| Compound | Space group | Case | Theory | Remark | Result |
|---|---|---|---|---|---|
| CHf6N2 | P-31m | - | r2SCAN | - | density 13.00 g/cm^3; density of states at the Fermi energy 0.70 per eV per atom |
| Hf3Si | P42/n | - | r2SCAN | - | formation energy from the elements -0.55 eV/atom |
| orthorhombic O4SiSr2 | - | - | DD-r²SCANH with spin-orbit coupling | - | energy by which the lowest direct gap exceeds the band gap with the DD-r2SCANH functional 0.00 eV |
| CuInS4Sn | Imma | (011) surface | r²SCAN+rVV10 | may be polar | E_surf 0.72 J/m² |
| GeRh5Ta2 | Pbam | - | r2SCAN | - | atomic volume 14.6 Å³/atom |
| TiTeSe | P3m1 | - | linear response in PBEsol | - | λep 0.37 |
| Er2O6W | P2/c | - | r2SCAN | - | formation energy from the elements -3.37 eV/atom |
| ErSbO4 | P-1 | - | HSE06 | 4f levels left out | calculated smallest direct gap 4.36 eV; calculated band gap including spin-orbit coupling 4.28 eV |